When a substitutional chromium impurity at the zirconium site in c-Zr3N4 [I-43d] is calculated with r2SCAN with HSE06 band edges, the donor level (+/0) above E_v is 0.33 eV, the donor level (+/0) below E_c is 1.23 eV, the acceptor level (0/-) above E_v is 0.56 eV and the acceptor level (0/-) below E_c is 1.00 eV.
We ran r2SCAN meta-GGA on dilute-limit Al incorporation in CaIrO3 [Cmcm] (remark: it replaces Ir; with a chemical potential of -0.12 eV for the replaced atom) and found that its enthalpy of solution from the pure element is -5.64 eV.
When the (101) face of CrMnAs [P4/nmm] (outermost layer Mn, subsurface Cr) is calculated with r2SCAN meta-GGA, the mean surface excess energy per unit area is 1.07 J m-2 and the directionally averaged mean tensile surface stress f is 0.4 N/m.
When the (100) face of CaIrIn2Ga2 [Pmma] (outermost layer a half-occupied layer of Ga, subsurface In) is calculated with r2SCAN meta-GGA, the tensile surface stress τ averaged over in-plane directions is -0.2 N/m.
When Eu on Ba's site in BaAl4S7 [Pmn21] (in the growth that favours it most) is calculated with r2SCAN with HSE06 band edges (remark: further charges may be stable), the formation energy with the Fermi level at midgap is 0.50 eV.
When the (110) surface of Sr2CrTaO6 [Fm-3m] (ending in half a plane of O over Sr2CrTaO2, from the bulk band edges) is calculated with HSE06 hybrid DFT, the electron affinity χ is 2.89 eV.
We ran r2SCAN meta-GGA on a random alloy of Ga0.75Fe0.25P [F-43m] and found that its cell volume per atom is 20.0 Å³/atom.
We ran r2SCAN meta-GGA on the (10-10) face of hexagonal CrSi2 (outermost layer a half-occupied layer of Si, subsurface Si, from the bulk band edges) and found that its E_vac − E_VBM is 4.57 eV.
When a substitutional carbon impurity at the oxygen site in theta-Al2O3 (4i Wyckoff site with reduced coordinates (0.5, 0, 0.76)) is calculated with HSE06 hybrid DFT (remark: further charges may be stable), the transition level (4+/3+) above E_v is 1.14 eV, the transition level (4+/3+) below E_c is 5.45 eV, the transition level (3+/+) above E_v is 1.70 eV, the transition level (3+/+) below E_c is 4.88 eV, the donor level (+/0) above E_v is 2.15 eV and the donor level (+/0) below E_c is 4.43 eV.
When a substitutional lead impurity at the bismuth site in Bi14O16(SeO4)5 [C2] (direct coordinates 0.24 0 0.82, Wyckoff symbol 4c) is calculated with DD-RSH-CAM, the triple donor level (3+/2+) above E_v is 0.84 eV, the triple donor level (3+/2+) below E_c is 3.90 eV, the transition level (2+/-) above E_v is 1.72 eV and the transition level (2+/-) below E_c is 3.02 eV.
We ran r2SCAN with HSE06 band edges on hydrogen at an interstitial site in Cu10Te4S13 [Cm] and found that its luminescence band width at room temperature for capture of a hole by the defect with charge 0 is 0.20 eV.
When the (01-12) face of BaAl2O(BO3)2 [R32] (outermost layer B, subsurface O) is calculated with r2SCAN meta-GGA, the outward shift δz of outer B atoms with respect to mid-slab is -0.70 angstrom.
When a pair made of a substitutional calcium impurity at the gallium site and hydrogen at an interstitial site in hexagonal GaN is calculated with HSE06 hybrid DFT, the total magnetic moment in charge state +1 is 1 Bohr magnetons and the total magnetic moment in charge state 0 is 0 Bohr magnetons.
When hydrogen at an interstitial site in Zn3Mo2O9 [P2_1/m] is calculated with r2SCAN with HSE06 band edges, the zero-phonon line energy E_ZPL for capture of a hole by the defect with charge 0 is 3.38 eV, the E_rel (h⁺ capture at q = 0) is 1.11 eV, the avg. phonon energy (h⁺ capture at q = 0) is 81 meV, the lower-bound Huang-Rhys factor for capture of a hole by the defect with charge 0 is 13.7, the classical barrier height E_b for nonradiative h⁺ capture at q = 0 is 1.16 eV and the E_em (radiative h⁺ capture, initial charge 0) is 2.27 eV.
We ran r2SCAN meta-GGA on a pair made of a substitutional boron impurity at the silicon site and a substitutional boron impurity at the silicon site in 4H-SiC [P6_3mc] (remark: the host may rearrange around B_Si–B_Si(+2); at or just beyond a band edge in HSE06) and found that its transition level (2+/0) above E_v is -0.51 eV.
When the gold self-interstitial in AuGaS2 [Cc] (growth conditions giving the lowest defect formation energy) is calculated with r2SCAN with HSE06 band edges, the formation energy with the Fermi level at midgap is 1.71 eV.
We ran r2SCAN+U on the (100) surface of Cs3MnF7 [P4/mbm] (ending in Cs over F, from the bulk band edges) and found that its electron affinity χ is 3.46 eV.
We ran HSE06 hybrid DFT on interstitial copper diffusion in Sc2O3 (bixbyite, charge state +2, unpaired electrons: 1) (remark: this method missed its lab check) and found that its migration energy for three-dimensional diffusion is 0.79 eV.
When a substitutional potassium impurity at the yttrium site in bixbyite Y2O3 (8a (0, 0, 0)) is calculated with r2SCAN with HSE06 band edges (remark: further charges may be stable), the double acceptor level (-/2-) above E_v is 1.50 eV and the double acceptor level (-/2-) below E_c is 4.15 eV.
When a neutral palladium vacancy in PdGeS3 [C2/m] (Pd-rich) is calculated with r2SCAN+rVV10, the Δμ_tot is 0.0 Bohr magnetons.
We ran r2SCAN with HSE06 band edges on an indium vacancy in stannite CuZn2InSe4 and found that its triple acceptor level (2-/3-) above E_v is 1.37 eV and its triple acceptor level (2-/3-) below E_c is 0.06 eV.
We ran r2SCAN+rVV10 with HSE06 band edges on a substitutional aluminum impurity at the germanium site in β-GeSe2 (4e site at (0.33, 0.69, 0.23), most favorable growth conditions for the defect) and found that its E_f(q = +1, E_F = E_VBM) is 0.71 eV, its E_f(q = 0, E_F = E_VBM) is 0.83 eV and its E_f(q = -1, E_F = E_VBM) is 1.43 eV.
When the copper self-interstitial in sulvanite-type Cu3TaS4 (growth conditions giving the lowest defect formation energy) is calculated with r2SCAN with HSE06 band edges (remark: further charges may be stable), the formation energy with the Fermi level at midgap is 1.07 eV.
We ran r2SCAN+rVV10 on the (100) face of BaBi3 [Pm-3m] (outermost layer a half-occupied layer of Bi, subsurface BaBi) and found that its work function is 4.09 eV.
We ran r2SCAN with HSE06 band edges on Si vacancy in CuInSiS4 [I-4] (in the growth that favours it most) (remark: further charges may be stable) and found that its E_f(q = +2, E_F = E_VBM) is 0.89 eV, its E_f(q = +1, E_F = E_VBM) is 1.12 eV, its E_f(q = 0, E_F = E_VBM) is 1.75 eV, its E_f(q = -1, E_F = E_VBM) is 3.77 eV, its E_f(q = -2, E_F = E_VBM) is 5.40 eV and its E_f(q = -3, E_F = E_VBM) is 8.73 eV.
When F on S's site next to a vacancy of S in 2H-MoS2 [P63/mmc] is calculated with HSE06 hybrid DFT, the total magnetic moment in charge state 0 is 1 Bohr magnetons and the total magnetic moment in charge state -1 is 2 Bohr magnetons.
We ran r2SCAN+rVV10 on a neutral lanthanum vacancy in La3TiSb5 [P6_3/mcm] (La-rich) and found that its unrelaxed formation energy E_f is 4.54 eV and its Δμ_tot is 0.0 Bohr magnetons.
When the (11-20) face of Ba3SrIrO6 [R-3c] (outermost layer 2 Ba, subsurface 2 O) is calculated with r2SCAN meta-GGA, the calculated E_g,surf is 0.17 eV.
When Bi2TeS2 [R3m] is calculated with r2SCAN+rVV10 with HSE06 band edges, the p-type pinning level above the valence band edge is 0.24 eV and the n-type doping limit below the CBM is -0.11 eV.
When Se vacancy in Si2SeS3 [Cm] is calculated with r2SCAN+rVV10 with HSE06 band edges, the luminescence band width at room temperature for capture of a hole by the defect with charge -1 is 0.48 eV.
We ran r2SCAN meta-GGA on the (10-10) face of ErPdTl [P-62m] (outermost layer ErPdTl, subsurface Tl) and found that its work function is 3.88 eV.
We ran DD-RSH-CAM on hydrogen at an interstitial site in CaAl2Te4 [P4/nbm] and found that its transition level (+/-) above E_v is 1.39 eV and its transition level (+/-) below E_c is 0.81 eV.